First-principles data

* gas-phase dissociative ionization e⁻ + WF5(OiPr) → WF4(OiPr)⁺ + F + 2 e⁻: B2GP-PLYP-D3(BJ)//ωB97X-D3(BJ) (remark: not checked against measurements) thermodynamic energy threshold E_thr at 0 K 12.46 eV
* gas-phase dissociative ionization e⁻ + GaMe2(GeH3) → GaMe2 + GeH3⁺ + 2 e⁻: CCSD(T)//ωB97X-D3(BJ) (remark: not checked against measurements) thermodynamic energy threshold E_thr at 0 K 10.91 eV
* the gas-phase ion-pair formation e⁻ + TaF2 → TaF⁺ + F⁻ + e⁻: B2GP-PLYP-D3(BJ)//ωB97X-D3(BJ) (remark: not checked against measurements; a ground state's spin is unsure) thermodynamic energy threshold E_thr at 0 K 10.83 eV
* gas-phase dissociative ionization e⁻ + Nb(OEt)5 → Nb(OEt)4 + OEt⁺ (rearranged) + 2 e⁻: ωB97M-V//ωB97X-D3(BJ) (remark: not checked against measurements) thermodynamic energy threshold E_thr at 0 K 10.04 eV
* gas-phase dissociative ionization e⁻ + Ni(C2Me2)(CO)3 → Ni(CO)3⁺ + MeC≡CMe + 2 e⁻, C2Me2: 2-butyne: PBE0-D3(BJ)//ωB97X-D3(BJ) (remark: not checked against measurements; the double hybrid and the other functionals disagree) thermodynamic energy threshold E_thr at 0 K 8.43 eV
* electron-impact cracking of TaH5 gas to TaH4⁺ + H + 2e⁻: PBE0-D3(BJ)//ωB97X-D3(BJ) (remark: not checked against measurements) thermodynamic energy threshold E_thr at 0 K 10.48 eV
* polar dissociation of an isolated TiF2 molecule to TiF⁺ and F⁻ by electron impact: B2GP-PLYP-D3(BJ)//ωB97X-D3(BJ) (remark: not checked against measurements) thermodynamic energy threshold E_thr at 0 K 9.99 eV
* electron-impact cracking of HfClBr3 gas to HfBr3⁺ + Cl + 2e⁻: CCSD(T)//ωB97X-D3(BJ) (remark: not checked against measurements) thermodynamic energy threshold E_thr at 0 K 12.79 eV
* gas-phase dissociative ionization e⁻ + Si(nPr)F2 → Si(nPr)F + F⁺ + 2 e⁻: CCSD(T)//ωB97X-D3(BJ) (remark: not checked against measurements) thermodynamic energy threshold E_thr at 0 K 22.50 eV
* electron-attachment-induced fragmentation of vapor-phase RhO2 into RhO⁻ and neutral O: ωB97M-V//ωB97X-D3(BJ) (remark: not checked against measurements; unsure, as CCSD(T) disagrees) thermodynamic energy threshold E_thr at 0 K 2.54 eV
* the gas-phase ion-pair formation e⁻ + GaHCl → GaH⁺ + Cl⁻ + e⁻: ωB97M-V//ωB97X-D3(BJ) (remark: not checked against measurements) thermodynamic energy threshold E_thr at 0 K 7.74 eV
* gas-phase dissociative electron attachment e⁻ + Ti(NH2)3(NMe2) → Ti(NH2)3 + NMe2⁻: ωB97M-V//ωB97X-D3(BJ) (remark: not checked against measurements) thermodynamic energy threshold E_thr at 0 K 2.58 eV
* the gas-phase ion-pair formation e⁻ + SiH(CF3) → Si(CF3)⁺ (rearranged) + H⁻ + e⁻: ωB97M-V//ωB97X-D3(BJ) (remark: not checked against measurements) thermodynamic energy threshold E_thr at 0 K 8.91 eV
* the gas-phase dissociative ionization e⁻ + Ge(CH2tBu)Cl3 → Ge(CH2tBu)Cl2⁺ + Cl + 2 e⁻: B2GP-PLYP-D3(BJ)//ωB97X-D3(BJ) (remark: not checked against measurements) thermodynamic energy threshold E_thr at 0 K 11.19 eV
* ionizing collision of an electron with a free CClBr2I molecule producing CClBrI + Br⁺ + 2e: B2GP-PLYP-D3(BJ)//ωB97X-D3(BJ) (remark: this method's mean absolute error is over its lab check's limit) thermodynamic energy threshold E_thr at 0 K 13.88 eV
* polar dissociation of an isolated HfFCl3 molecule to HfFCl2⁺ and Cl⁻ by electron impact: B2GP-PLYP-D3(BJ)//ωB97X-D3(BJ) (remark: not checked against measurements) thermodynamic energy threshold E_thr at 0 K 9.62 eV
* gas-phase dissociative electron attachment e⁻ + Ru(NMe2)3 → Ru(NMe2)2 + NMe2⁻: r²SCAN-D4//ωB97X-D3(BJ) (remark: not checked against measurements) thermodynamic energy threshold E_thr at 0 K 2.56 eV
* gas-phase dissociative ionization e⁻ + tBuOH → (CH3)2COH + CH3⁺ + 2 e⁻, parent molecule: tert-butanol: PBE0-D3(BJ)//ωB97X-D3(BJ) thermodynamic energy threshold E_thr at 0 K 13.41 eV
* the gas-phase dissociative ionization e⁻ + In(C5Me5) → In⁺ + C5Me5 + 2 e⁻: B2GP-PLYP-D3(BJ)//ωB97X-D3(BJ) (remark: not checked against measurements) thermodynamic energy threshold E_thr at 0 K 8.82 eV
* the gas-phase ion-pair formation e⁻ + Mn(OH)(CO)3 → Mn(CO)3⁺ + OH⁻ + e⁻: r²SCAN-D4//ωB97X-D3(BJ) (remark: not checked against measurements) thermodynamic energy threshold E_thr at 0 K 10.09 eV
* gas-phase dissociative electron attachment e⁻ + In(OMe)3 → In(OMe)2 + OCH3⁻: CCSD(T)//ωB97X-D3(BJ) (remark: not checked against measurements) thermodynamic energy threshold E_thr at 0 K 1.43 eV
* gas-phase dissociative ionization e⁻ + GaBr3(PMe3) → GaBr3⁺ + PMe3 + 2 e⁻: PBE0-D3(BJ)//ωB97X-D3(BJ) (remark: not checked against measurements) thermodynamic energy threshold E_thr at 0 K 11.85 eV
* process e⁻ + W(N2) → W⁻ + N2 (DEA, gas phase): ωB97M-V//ωB97X-D3(BJ) (remark: not checked against measurements; includes a large, rough spin-orbit shift; a ground state's spin is unsure) thermodynamic energy threshold E_thr at 0 K -0.32 eV
* gas-phase dissociative ionization e⁻ + Sn(vinyl) → Sn⁺ + C2H3 + 2 e⁻: r²SCAN-D4//ωB97X-D3(BJ) (remark: not checked against measurements) thermodynamic energy threshold E_thr at 0 K 9.76 eV
* gas-phase dissociative ionization e⁻ + Rh(iPr-amd)(CO)2 → Rh(iPr-amd)(CO) + CO⁺ + 2 e⁻, iPr-amd: N,N'-diisopropylacetamidinato: r²SCAN-D4//ωB97X-D3(BJ) (remark: not checked against measurements) thermodynamic energy threshold E_thr at 0 K 16.35 eV
* electron-impact dissociative attachment of CH2Br gas forming CHBr and H⁻: ωB97M-V//ωB97X-D3(BJ) (remark: not checked against measurements; a ground state's spin is unsure) thermodynamic energy threshold E_thr at 0 K 3.58 eV
* the gas-phase dissociative ionization e⁻ + TaBr2 → TaBr + Br⁺ + 2 e⁻: B2GP-PLYP-D3(BJ)//ωB97X-D3(BJ) (remark: not checked against measurements; includes a large, rough spin-orbit shift; a ground state's spin is unsure; spin-contaminated) thermodynamic energy threshold E_thr at 0 K 16.23 eV
* the gas-phase ion-pair formation e⁻ + NiCl2(py) → NiCl2⁻ + pyridine⁺ + e⁻, py: pyridine: B2GP-PLYP-D3(BJ)//ωB97X-D3(BJ) (remark: not checked against measurements) thermodynamic energy threshold E_thr at 0 K 7.19 eV
* the gas-phase dissociative electron attachment e⁻ + SbO2Br → SbOBr⁻ + O: PBE0-D3(BJ)//ωB97X-D3(BJ) (remark: not checked against measurements) thermodynamic energy threshold E_thr at 0 K 0.09 eV
* electron-impact dissociative attachment of Si(GeH3)Cl3 gas forming Si(GeH3)Cl2 and Cl⁻: B2GP-PLYP-D3(BJ)//ωB97X-D3(BJ) (remark: not checked against measurements) thermodynamic energy threshold E_thr at 0 K 1.02 eV
* dissociative ionization of gaseous GeCl3(OSiH3) to GeCl3⁺ + SiH3O + 2e⁻ by electron impact: r²SCAN-D4//ωB97X-D3(BJ) (remark: not checked against measurements) thermodynamic energy threshold E_thr at 0 K 12.64 eV
* ionizing collision of an electron with a free GeFBr3 molecule producing GeFBr2 + Br⁺ + 2e: r²SCAN-D4//ωB97X-D3(BJ) (remark: not checked against measurements) thermodynamic energy threshold E_thr at 0 K 14.93 eV